When the band of the Si-O stretch of OH bonded to Si (mixed with the motion of the slab's own bonds; the 2nd highest in wavenumber of 3 such; 2 modes per cell) at the reacting site after the step O-H* + HfCl4 → O-HfCl3* + HCl on amorphous SiO2 with 4.1 OH per nm² (1.5 nm² cell) is calculated with PBEsol (remark: one small patch, and a learned potential made the glass; the product may have lower forms), the mean length of the stretching bonds is 1.617 Å.

We ran r2SCAN+rVV10 on the band of the Mo-O stretch of O bonded to Ir and Mo (one mode per cell) at the reacting site after the step MoO2Cl2 → MoOCl2* + O* on bare Ir(111) (1.0 nm² cell) (remark: the product may have lower forms) and found that its mean length of the stretching bonds is 1.742 Å and its Cartesian force constant between the bond's two atoms (along the bond) is 33.8 eV/Å².

We ran PBEsol on the band of the symmetric Mo-O stretch of O bonded to Mo and Rh (one mode per cell) at the reacting site after the step MoO2Cl2 → MoO2Cl* + Cl* on Rh(111) (clean) (1.0 nm² cell) (remark: the product may have lower forms) and found that its mean length of the stretching bonds is 1.765 Å.

When the band of the antisymmetric Hf-O stretch of OH bonded to two Hf (mixed with the Hf-F stretch of F bonded to Hf and W; one mode per cell) at the reacting site after the step O-H* + WF6 → O-WF5* + HF on hydroxylated m-HfO2(-111) surface (OH coverage: 2.3 nm⁻² terminal, 2.3 nm⁻² bridging) (1.3 nm² cell) is calculated with PBEsol (remark: other bonds also changed, which the equation doesn't show; the product may have lower forms), the mean length of the stretching bonds is 2.137 Å.